Within r2SCAN+rVV10, the band of the symmetric C-H stretch of CH3 bonded to O (2 modes per cell) at the reacting site after the step O-Hf(OMe)3* + H2S → O-Hf(OMe)2(SH)* + MeOH (earlier: Hf(OMe)4 monomer binds at O-H and loses OMe as MeOH) on low-cristobalite SiO<sub>2</sub>(101) (single-silanol coverage: 4.9 nm⁻²) (1.6 nm² cell) (remark: such values missed their lab check in r2SCAN+rVV10; the product may have lower forms) is found to have a harmonic frequency ω of the band's lowest-frequency mode of 2987 cm^-1 and an ω<sub>harm</sub> (highest mode of the band) of 2991 cm^-1. Within PBEsol ΔSCF on r2SCAN+rVV10 geometries, an N atom (in C6H18N3Si; bonded to 2 C and Si, and to Pt of the surface; one of 2 alike) of reacted SiH(NMe2)3 (split into C6H18N3Si (on Pt) and H (on Pt)) on bare Pt(111) (coverage 0.94 per nm²) (remark: not checked against measurements; other products may be lower) is found to have a work-function-corrected N 1s BE shift (adsorbate-free surface Φ added) relative to N coordinated to 2 C and one Si in tris(dimethylamino)silane (TDMAS) vapor of 1.05 eV. Within DFT-r2SCAN, a defect pair of Zr at the Hf position and F at the O position in baddeleyite-type HfO<sub>2</sub> (in its lowest form at each charge) (remark: the supercell may bias an open shell's anisotropy; not checked against measurements) is found to have a dE_f/dε for biaxial strain in the (001) plane, tension positive, q = 0 of -32 meV/% and a ∂E<sub>form</sub>/∂ε for [100] uniaxial loading with free lateral relaxation, tensile strain positive, charge 0 of -34 meV/%. the surface reaction CO<sub>2</sub>(ads) → CO(ads) + O(ads) on ScSi(010) with mixed Sc/Si termination (c < a < b) was studied in optB88-vdW//rev-vdW-DF2 (remark: the same calculation in rev-vdW-DF2 missed its lab check; the saddle has no imaginary mode on a rigid slab), where its forward barrier E<sub>a</sub>,fwd, referenced to the adsorbed reactant equals 0.83 eV and its transition-state energy referenced to the vapour-phase reactant equals -1.57 eV. Within HSE06 (relaxed in HSE06), substitutional N on the O site in amorphous Ga-Zn-O (Ga:Zn = 2:1) (remark: a learned potential made the glass; not checked against measurements, and a related check on crystals missed) is found to have a standard deviation over sites of the reaction energy for filling the O vacancy from ½N<sub>2</sub> (charge 0 when empty, -1 when filled, Fermi level at the CBM) of 0.53 eV and a standard deviation over sites of the reaction energy for filling the O vacancy from ½N<sub>2</sub> (charge +2 when empty, -1 when filled, Fermi level at the CBM) of 0.80 eV. Within r2SCAN+rVV10, a surface Cu atom (bonded to 2 O; 0.6 Å below the adsorbate-free surface's top heavy atom) beside reacted 1,3-dimethylimidazol-2-ylidene (turned into C5H8N2O (with O from the slab, with no bond to the surface)) on bare Cu2O(111) (coverage 0.81 per nm²) (remark: another termination may be more stable; the surface is metastable, as it has a lower form; includes a rearrangement of the slab; other products may be lower) is found to have a shortest Cu–O bond length of 1.86 angstrom and a d<sub>max</sub>(Cu–O) of 1.87 angstrom. Within DFT-r2SCAN, an In atom (bonded to 6 O; to 5 O without the defect; 2.55 Å from the defect) at interstitial H (charge -1; as a hydroxyl; nearest metals Ga at 2.4 Å, In at 2.5 Å, In at 2.6 Å, Ga at 2.6 Å and Ga at 2.8 Å) in In-Ga-O in the amorphous phase (In:Ga at. ratio 1:1) (remark: such values missed their lab check, which had only other elements; a learned potential made the glass; it may ionize in a larger cell; metals trap two of the electrons, and in HSE06 such forms are almost never as stable as charge +1; includes a lasting rearrangement of the glass) is found to have a quadrupole coupling constant C_Q of ¹¹⁵In of 166 MHz and an asymmetry parameter of the nuclear quadrupole interaction of 0.30. An O atom (of a hydroxyl; neighbours Ga at 1.89 Å (which has 4 O), Zn at 2.03 Å (4 O), Zn at 2.13 Å (5 O); H at 1.018 Å; 1.02 Å from the defect) at interstitial H (charge +1; as a hydroxyl; nearest metals Ga at 2.2 Å, Zn at 2.4 Å, Zn at 2.4 Å, Zn at 2.5 Å and In at 2.7 Å) in InGaZnO<sub>4</sub> quenched into the amorphous state at 3 K ps⁻¹ was studied in r2SCAN with half a core hole (remark: such values missed their lab check; a learned potential made the glass), where its O K-edge absorption onset shift relative to the same atom without the defect equals 1.90 eV and its O K-edge NEXAFS centroid shift referenced to the same atom without the defect equals 1.32 eV. the aqueous half-reaction [NiCl(H<sub>2</sub>O)<sub>5</sub>]²⁺ + e⁻ ⇌ [NiCl(H<sub>2</sub>O)<sub>5</sub>]⁺ was studied in LC-ωPBE-D3(BJ)/SMD//B3LYP-D4 with no outer waters and a literature proton hydration energy (remark: the same calculation in ωB97M-V/SMD missed its lab check; the method's mean absolute error on like measurements is 0.44 V; spin-contaminated), where its standard reduction potential E° versus the standard hydrogen electrode equals 3.08 V. Within RPBE//r2SCAN+rVV10, the etch step (*NH)(*O)Si(OH)2 + H2O(g) → (*O)Si(OH)3 + *NH2 (H2O breaking the Si-N back bond; once the site has reacted with 1 H2O) on amorphous Si<sub>2</sub>N<sub>2</sub>O with surface concentrations [NH<sub>2</sub>] = 1.7 nm⁻², [OH] = 3.4 nm⁻² and [NH] = 3.4 nm⁻² (at the Si that starts bonded to O at 1.62, O at 1.63, O at 1.66 and N at 1.71 Å, whose 1.71 Å bond breaks, 1.18 nm² cell) (remark: r2SCAN+rVV10 missed its lab check on barriers; its edge-sharing tetrahedra may be unusually reactive; one patch of a glass that a learned potential made; one site of one small amorphous model; the surface is metastable, as it has a lower form) is found to have an E<sub>act</sub> (adsorbed reactants → TS) of 2.19 eV, a TS energy relative to isolated reactants of 1.76 eV and an E<sub>a</sub>,rev of 0.35 eV. Within DFT-r2SCAN, Li interstitial at a perfect basal screw dislocation in hexagonal AlN (space group No. 186) (Burgers vector 1/3⟨11-20⟩, line along ⟨11-20⟩, core structure: shuffle set, in the middle of a six-membered ring, one defect per 12.4 Å of line) (remark: this method missed its lab check in Si) is found to have an E<sub>b</sub> to the dislocation (E<sub>b</sub> > 0 attractive), E<sub>F</sub> − E<sub>VBM</sub> = 0.28 eV of 0.24 eV and an E<sub>b</sub> to the dislocation (E<sub>b</sub> > 0 attractive), E<sub>F</sub> − E<sub>VBM</sub> = 4.6 eV of 3.28 eV. Within r2SCAN+rVV10, a surface Cu atom (bonded to 9 Cu, and to Cu of the adsorbate; level with the adsorbate-free surface's top heavy atom; one of 3 alike) beside the adsorbed product of the step Cu(acac)2 → Cu(acac)* + acac* on clean (111) surface of copper (coverage 1.14 per nm²) (remark: the product may have lower forms) is found to have a min. Cu-Cu bond distance of 2.47 angstrom, a Cu-Cu bond length (max) of 2.54 angstrom and a Cu–Cu_ads bond length of 2.47 angstrom. Within HSE06 on r2SCAN geometries, an O atom (bonded to 2 In and 1 Zn at 1.92 to 2.10 Å) in amorphous indium gallium zinc oxide with an atomic ratio of In:Ga:Zn = 5:1:3 (defect-free, quenched sample 6) (remark: such values missed their lab check; a learned potential made the glass) is found to have a nuclear quadrupole coupling constant C_Q of ¹⁷O of 4.12 MHz. The reaction LaBr* + Cl* + HBr(g) → LaBr2* + HCl(g) at a top La atom (originally bonded to 8 Cl) on LaCl3(10-10) (1.96 nm² cell) was studied in rev-vdW-DF2//r2SCAN+rVV10 (remark: not checked against measurements), where its ΔE<sub>uptake</sub> of the ligand equals -0.07 eV. An O atom (neighbours Zn at 1.91 Å (which has 4 O), Zn at 2.04 Å (5 O), In at 2.11 Å (5 O), In at 2.24 Å (6 O)) in amorphous indium gallium zinc oxide with an atomic ratio of In:Ga:Zn = 3:1:1 (defect-free, quenched sample 8, 1 eV broadening, energy scale calibrated to ZnO's measured peak) was studied in r2SCAN with half a core hole (remark: such values missed their lab check; a learned potential made the glass), where its O K-edge onset energy (σ = 0.25 Mb) equals 531.93 eV, its E<sub>centroid</sub> (O K-edge XAS, 528–548 eV) equals 538.82 eV, its O K-edge NEXAFS peak position (1st of 4) equals 533.9 eV, its absorption peak position E<sub>peak</sub> at the O K edge (peak 2 of 4) equals 535.8 eV, its O K-edge XANES peak position (peak 3 of 4) equals 540.8 eV and its O K-edge XAS peak position (4th of 4 peaks) equals 545.1 eV. one adsorbed Bi atom on an Mo(100) substrate was studied in transition-state theory on PBEsol (remark: the same calculation in r2SCAN+rVV10 missed its lab check on barriers), where its hopping rate per path in the easiest direction at 25 °C equals 7e-06 s⁻¹, its hopping rate per path in the easiest direction at 100 °C equals 0.024 s⁻¹, its hopping rate per path in the easiest direction at 250 °C equals 250 s⁻¹ and its hopping rate per path in the easiest direction at 400 °C equals 42000 s⁻¹. the 6-cation-layer rutile (P42/mnm) GeO<sub>2</sub>(101) slab in vacuum (2×1 cell, with 6 H2O taken up on each face per 46 Å² cell) was studied in r2SCAN+rVV10 (remark: this method missed its lab check), where its surface energy (mean of both faces, relative to the crystal and free H2O at 0 K) equals -0.9 J m⁻² and its ΔE<sub>ads</sub> per H<sub>2</sub>O vs. the bare slab (exothermic if negative) equals -1.425 eV. Within ωB97M-V/SMD//B3LYP-D4, the aqueous cleavage of the Si-H bond of SiH(OH)2-H by HF (3 further explicit waters, etchant at 1 mol/L, associative path) (remark: this method missed its lab check) is found to have an electronic part (gas phase) of the Gibbs activation barrier at 25 °C of 37.8 kJ mol⁻¹, a ΔΔG‡_solv (continuum model, 25 °C) of -23.2 kJ mol⁻¹, a ZPE contribution to ΔG‡ at 25 °C of 4.3 kJ mol⁻¹, a ΔH<sub>therm</sub> contribution to ΔG‡(25 °C) of -2.0 kJ mol⁻¹ and an entropic barrier −TΔS‡ at 25 °C of 50.2 kJ mol⁻¹. Cleavage through a sheet of W on Ru sites in the (0001) plane of Ru (space group P63/mmc) (3.95 W per nm² or 1 per 4 primitive cells of the plane, neutral cell, cut between atomic planes 2.13 Å apart) was studied in DFT-r2SCAN, where its cleavage stress σ at an opening of 0.25 Å (unrelaxed) equals 33.2 GPa, its cleavage stress σ at an opening of 0.45 Å (unrelaxed) equals 40.1 GPa, its cleavage stress σ at an opening of 0.54 Å (unrelaxed) equals 40.6 GPa, its cleavage stress σ at an opening of 0.65 Å (unrelaxed) equals 40.0 GPa, its cleavage stress σ at an opening of 0.9 Å (unrelaxed) equals 35.2 GPa and its cleavage stress σ at an opening of 1.4 Å (unrelaxed) equals 22.3 GPa. one scandium atom on an unsupported 1T-TiS<sub>2</sub> monolayer with two sulfur vacancies, one on each side, at the closest possible distance was studied in r2SCAN+rVV10 (remark: this method missed its lab check; the empty opening is metastable; at its deepest site the atom has taken the place of one Ti, which it pushed off), where its E<sub>bind</sub> at the most favourable binding site, free-atom reference, positive when bound equals 5.69 eV, its energy at the most stable site relative to bulk Sc equals -1.50 eV and its ΔE at the most stable site, relative to an adatom on the defect-free sheet equals 0.48 eV. Within r2SCAN+rVV10, the ligand transfer F* + Zn(CH3)2 → CH3* + ZnF(CH3), which hands CH3 to a top Zn atom (originally bonded to 5 F) on ZnF2(110) (1.65 nm² cell) is found to have a C-Zn separation at the saddle point (bond formed in the reaction) of 2.02 angstrom, a Zn-F separation at the saddle point (bond formed in the reaction) of 2.76 angstrom, a zinc-carbon distance in the transition-state geometry, for the bond that breaks of 2.26 angstrom and a minimum possible magnitude of the TS imaginary frequency of 23 cm^-1. Within DFT-PBEsol, Bi_4/ZnO(10-10) (wurtzite, bare surface) (unreacted with the surface) (remark: the same calculation in r2SCAN+rVV10 missed its lab check) is found to have a heaped or upright minus flat-lying energy difference of -0.07 eV. An In atom (bonded to 6 O; 3.90 Å from the defect) at an O vacancy (charge +2; the missing O was bonded to 2 In and 2 Zn; nearest metals Zn at 2.3 Å, In at 2.3 Å, In at 2.3 Å, Zn at 2.8 Å and Zn at 3.2 Å) in amorphous indium gallium zinc oxide with an atomic ratio of In:Ga:Zn = 1:1:2 was studied in DFT-r2SCAN (remark: such values missed their lab check, which had only other elements; a learned potential made the glass), where its quadrupole coupling constant C_Q of ¹¹⁵In equals -180 MHz and its asymmetry parameter of the nuclear quadrupole interaction equals 0.78. Within r2SCAN ΔSCF on r2SCAN+rVV10 geometries, an O atom (bonded to N and Si of the surface; accepting an H bond from O) of adsorbed atomic O on (0001)-oriented β-Si<sub>3</sub>N<sub>4</sub> with surface concentrations of 6.0 × 10¹⁴ OH/cm² and 6.0 × 10¹⁴ NH/cm² (coverage 0.67 per nm²) (remark: not checked against measurements; the surface is metastable, as it has a lower form; a bond of the surface opens) is found to have an O 1s initial-state shift vs. O bound to 2 H in H<sub>2</sub>O(g) of 2.02 eV.